Computed values

## TaNb4N5 (space group P-6m2)
r2SCAN results
formation energy: -1.34 eV/atom

## rhombohedral SiGe (space group R-3m), (11-20) slab, H-terminated 7.9 Å slab
HSE06@PBE results
calculated band gap: 1.81 eV
lab value: Si0.5Ge0.5 (alloy, amorphous): optical gap = 1.43 eV (film, hydrogenated a-Si,Ge:H, about 50 at.% Ge, magnetron sputtered, Tauc plot)

## orthorhombic MnP (space group Pnma), (001) slab, 8.7 Å slab
r2SCAN results
remark: doubtful
work function: 5.10 eV

## monoclinic Ta₃Hf₂C₅ (space group C2/m), neutral tantalum monovacancy (V_Ta) (site 1 of 2), 30 atoms per supercell
r2SCAN results
density of states within about 0.4 eV of the Fermi level: 0.237 states/eV per atom